formula	space group	method	incompressibility [GPa]
Sc<sub>3</sub>Cu<sub>2</sub>Al intermetallic	P4/mmm	PET-OMat-S (machine-learned potential)	83